Calculated properties

Calculations on SrYAgIn (I-4m2) with DFT (r2SCAN) yield a DOS within ~0.4 eV of EF of 0.563 states/eV per atom. Calculations on FeIr2 (P21/m) with DFT (PBEsol) yield a DOS within ~0.4 eV of EF of 1.081 states/eV per atom and a maximum spin magnetic moment on a single atom of 2.241 Bohr magnetons. With DFT (PBEsol), we obtain for Ta5Ru6Ni (Immm) a DOS within ~0.4 eV of EF of 0.682 states/eV per atom. Calculations on Y2Ir4Ge3Si (P-4m2) with DFT (r2SCAN) yield a DOS within ~0.4 eV of EF of 0.448 states/eV per atom. With DFT (r2SCAN), we obtain for Ca2MnNi4Ge3 (C222) (remark: not the ground state) a DOS within ~0.4 eV of EF of 0.621 states/eV per atom, a near-EF spin polarization of 0.28 % and a maximum spin magnetic moment on a single atom of 3.882 Bohr magnetons. Calculations on iron-site nickel (Ni_{Fe}) in WFePd6 (P4/mmm) (1 in 4) with HSEsol (remark: doubtful: the cells may be in different spin or electronic states, so their differences needn't come from the stated change) yield a DOS within ~0.4 eV of EF of 0.254 states/eV per atom and a near-EF spin polarization of 2.73 %. With DFT (r2SCAN), we obtain for Pt substituting for Pd in YPdAu4 (R3m) (25% Pt) a DOS within ~0.4 eV of EF of 0.403 states/eV per atom. With DFT (LDA), we obtain for a neutral Al-on-Cr antisite in CrCuAl2 (P4/mmm) (32-atom cell) a DOS within ~0.4 eV of EF of 0.540 states/eV per atom, a near-EF spin polarization of 2.10 %, a total spin moment ms of the cell of 13.44 Bohr magnetons and a maximum spin magnetic moment on a single atom of 2.293 Bohr magnetons. With hybrid DFT (HSE06), we obtain for a neutral Ru-on-Zr antisite in ScZrRu2 (Fm-3m) (32-atom cell) (remark: doubtful: the average over energy may be far from the value at the Fermi level itself, and can even change the other way) a DOS within ~0.4 eV of EF of 0.316 states/eV per atom. With DFT (r2SCAN), we obtain for Re substituting for W in WGe2 (I4/mmm) (1 in 9) a DOS within ~0.4 eV of EF of 0.215 states/eV per atom. With rev-vdW-DF2, we obtain for Nb3ON2 (P4/mmm) a DOS within ~0.4 eV of EF of 0.465 states/eV per atom. Calculations on Nb6VPd (I4/mmm) with DFT (PBEsol) yield a DOS within ~0.4 eV of EF of 1.020 states/eV per atom. Calculations on a neutral vacancy on the titanium sublattice (V_{Ti}) (12-fold site) in Ti6CuGa2 (P-62m) (27-atom cell) with DFT (r2SCAN) yield a DOS within ~0.4 eV of EF of 1.119 states/eV per atom. Calculations on BaAuGe (P63/mmc) with hybrid DFT (HSE06) yield a DOS within ~0.4 eV of EF of 0.635 states/eV per atom. With vdW-DF-cx, we obtain for Sc6IrCo5 (Cmmm) a DOS within ~0.4 eV of EF of 0.554 states/eV per atom, a near-EF spin polarization of 4.78 % and a maximum spin magnetic moment on a single atom of 0.269 Bohr magnetons. Calculations on silicon-site antimony (Sb_{Si}) in pentatitanium trisilicide (Ti5Si3) (P63/mcm) (1 in 18) with DFT (LDA) yield a DOS within ~0.4 eV of EF of 0.748 states/eV per atom.